First-principles data

formula; space group; functional; remark; result
HfTiRh2; Cmcm; r2SCAN; -; "R(450 nm) 43 %; R(550 nm) 49 %; R(633 nm) 51 %; R(650 nm) 52 %"
Sr3Zn2Bi4; C2/m; r2SCAN+rVV10; -; DOS(EF) 0.45 per eV per atom
TlAgS; Pnma; r2SCAN shifted to the HSE06 gap; -; "static refractive index n(0) 3.11; ε_inf 9.66; refractive index at 589 nm 3.48; zero-frequency electronic birefringence Δn(0) 0.211; refractive-index anisotropy at 589 nm 0.313; optical absorption edge at 1 μm⁻¹ (direct transitions only) 1.32 eV"
C8H9CuF8N4Sb; P4/nmm; r2SCAN+rVV10; -; "shortest C–H bond length 1.08 Å; shortest H–F bond length 1.13 Å; shortest C–N bond length 1.34 Å; shortest Sb–F bond length 1.89 Å; shortest Cu–N bond length 2.02 Å"
Ho₅Ni₂Bi; I4/mcm; r2SCAN; -; "L* value 76; color coordinate a* 1; CIE 1976 b* coordinate 8; CIELAB chroma C* 8"
KErMo2O8; Pbcn; r2SCAN; 4f levels left out; "E above hull 0.0 meV per atom; D_calc 4.76 g/cm^3"
Li₄Sm₃HoSe₈; R-3m; r2SCAN; -; "hole effective mass in the ab plane 1.9 m_0; c-axis hole effective mass 0.34 m_0"
Ba(AsF₆)₂; P-1; r2SCAN+rVV10; -; "∂Eg/∂p 26.1 meV/GPa; calculated derivative of the band gap with respect to ln V -0.64 eV; calculated dE_g^dir/d ln V -0.64 eV; K 24.6 GPa"
C₁₂H₁₄N₄O₄; Fdd2; r2SCAN+rVV10; -; "n(C 2p) per atom summed over filled states 2.7; band center ε_2p − E_VBM of occupied C states -4.77 eV; n(H 1s) per atom summed over filled states 0.6; band center ε_1s − E_VBM of occupied H states -5.96 eV; n(O 2p) per atom summed over filled states 4.8; band center ε_2p − E_VBM of occupied O states -3.11 eV"
Sr₂Ni₃Ge₅; Ibam; r2SCAN; -; "hyperbolic window width 0.00 eV; avg. Im ε_inter for λ from 800 to 2500 nm 38"
RbNaHg₄; P6/mmm; r2SCAN; -; "reflectance trough wavelength 510 nm; R at the reflectance dip 36 %"
Ru₅AlSi₄; P4/mmm; r2SCAN; -; "shortest Ru–Si bond length 2.46 Å; shortest Ru–Al bond length 2.59 Å"